Calculations on ordered MgGa0.5AlIn0.5O4 in #8 with WC (remark: doubtful: it includes the strain energy of another functional's geometry) yield an energy of mixing ΔE_mix (reference states: Mg2GaAl3O8 and Mg2GaIn3O8, both in space group R3m) of 41.10 meV atom⁻¹.